Simulation summary

Q: What does EAM (force field) give for TiW (space group Cmmm) (+1.5% uniaxial strain along [010])?
A: The lowest optical phonon at the zone centre (negative if imaginary) is 88.15 cm⁻¹.